Simulation summary

Calculations on NaLiTaNbO6 in R3 with r2SCAN yield a calculated smallest valence-to-conduction band gap at the same k-point of 3.813 eV.